Calculated properties

β-Si3N4(0001) with 6.0 NH2 and 6.0 NH per nm², surface N atom (bonded to 2 H and Si, and to Al of the adsorbate; donating an H bond to N; level with the adsorbate-free surface's top heavy atom) beside intact adsorbed AlMe3, coverage 0.67 per nm²
functional: HSE06 ΔSCF on r²SCAN+rVV10 geometries
remark: its lab check passed, but had no case like this
core-level N 1s binding energy (from the vacuum level of the adsorbate-free surface, calibrated to one measured line): 402.73 eV
core-level N 1s binding-energy shift (relative to the substrate's own line): 2.29 eV

non-crystalline MoO3 bearing 4.1 surface OH per nm² as a stand-in for the native oxide of Mo metal in comparison with non-crystalline SiO2 bearing 4.1 surface OH per nm², initial uptake of HfCl4 after the inhibitor 3-hexyne (100 Pa; a layer with a one-molecule gap in each cell wherever it stays), partial pressure of the precursor: 10 Pa
functional: transition-state theory on optB88-vdW//r²SCAN+rVV10 (no better than guessing on published processes)
remark: r2SCAN+rVV10 missed its lab check on sticking probabilities; first steps on ideal surfaces, not a film's selectivity; one patch of a glass that a learned potential made; the slab has a lower form; this approach missed its lab check on selectivity; uptake on oxidised Mo is rough
log10 of the uptake rate on oxidised Mo over that on SiO2 (150 °C): 0.0
log10 of the uptake rate on oxidised Mo over that on SiO2 (250 °C): -0.1
log10 of the uptake rate on oxidised Mo over that on SiO2 (350 °C): -0.1

gas-phase oxidative addition Ir(EtCp) + CH3CH2I → Ir(C2H5)(EtCp)I
functional: PBE0-D3(BJ)//ωB97X-D3(BJ)
remark: the same calculation in ωB97M-V missed its lab check on transition metals' reaction enthalpies; strong spin-orbit coupling is left out
reaction enthalpy at 298 K: -389.1 kJ/mol

hydroxylated (0001) surface of wurtzite ZnO with 5.6 bridging OH groups per nm², C atom (bonded to 3 H and C) of intact adsorbed acetic acid, coverage 0.92 × 10¹⁴ cm⁻²
functional: r²SCAN+rVV10
remark: the slab has an unscreened polarization field; at best metastable, as a reacted form is lower; a bond of the surface opens
bond length C-H: 1.09 Å
bond length C-C: 1.52 Å
height above the adsorbate-free surface's top heavy atom: 2.6 Å